* CoIrGe2 [No. 225], (110)-oriented surface, 6.3 Å thick: PBEsol work function φ 4.80 eV
* Nb3VTe8, Sb substituting for Te (next to 2 Nb and 1 V) in a sheet, 12.5% Sb: r2SCAN (remark: not the ground state; doubtful) work function φ 4.85 eV
* Zn3Mg6Sr2 [No. 189], (10-10)-oriented surface, 22.1 Å thick: r²SCAN+D3(BJ)-ATM work function φ 3.24 eV
* V3Se4 [No. 176], (0001)-oriented surface, 8.3 Å thick: LDA work function φ 4.60 eV
* Cu2AlTeSe2 [Cmc21], (100) surface, 17.7 Å film: PBEsol work function φ 5.41 eV
* titanium sesquioxide, thin (11-20)-oriented layer, approx. thickness 8 Å, Se instead of the outermost O: v2-sregTM work function φ 4.73 eV
* Sc5Pd4Al [P4/mmm], (110) surface, 4.6 Å film: HSE06 work function φ 3.43 eV
* ScMg4Se5 [No. 139], (001)-oriented surface, 13.7 Å thick: r2SCAN work function φ 2.64 eV
* Pd2CoFe [No. 139], (100)-oriented surface, 3.7 Å thick: r2SCAN work function φ 4.66 eV
* AgAu2PdCa4 [No. 166], (11-20)-oriented surface, 12.6 Å thick: PBEsol work function φ 2.92 eV
* W4B3 [No. 12], (010)-oriented surface, 7.7 Å thick: MS0 work function φ 4.64 eV
* AgNbZr2 [No. 123], (110)-oriented surface, 9.6 Å thick: HSE06 work function φ 4.04 eV